Computed values

rutile VO2, +1.5% [110] uniaxial strain | HSEsol | net moment: 0.33 μB per atom
TaCr5 in Cmmm | WC | density of states within about 0.2 eV of the Fermi level: 0.601 states/eV per atom
Co3Ni5 in #25 | MS0 | density of states within about 0.2 eV of the Fermi level: 0.759 states/eV per atom | spin polarisation near the Fermi level: -60.25 % | largest spin moment on one atom: 1.931 μB
HgI2 in #36 | GW (G₀W₀@PBE) | calculated smallest direct gap: 3.438 eV [expt.: HgI2 (P42/nmc): band gap = 2.13 eV (300 K)]
Fe13CoIr2 in #123 | MACE-MPA-0 (machine-learned potential) | bulk modulus: 204 GPa
Zr2MnIr2CuAl2 in #42, (100) plane strained biaxially by +0.75% | DFT-PBEsol | volume: 15.0 Å³ per atom
YbFe2Ge2 in #139, ferromagnetic (110) sheets with alternating magnetization | PBEsol+SOC (remark: doubtful: it includes the strain energy of another functional's geometry) | energy relative to the ferromagnetic start: 2.99 meV per Fe atom
V2PdNi3 in #123 | PET-OMat-S (machine-learned potential) | energy of formation: -0.14 eV per atom
ordered Zr0.75Ti0.25Sb0.5As0.5 in #187 | hybrid DFT (HSE06) | calculated band gap: 0.00 eV
Zn2HgSe2Te in Cm | Stillinger-Weber (force field) (remark: without LO-TO splitting) | top optical phonon: 318 cm⁻¹
chalcopyrite CdGeAs2 in #122 | DFT (r2SCAN) | volume: 25.3 Å³ per atom
C4H7BrINTe2 in #9, -1% [001] uniaxial strain | DFT (r2SCAN) | calculated smallest direct gap: 1.981 eV